{"compound": "Ag2ZnPbTe4", "space_group": "I-4, #82", "method": "LDA", "enthalpy of formation [eV/atom]": -0.1}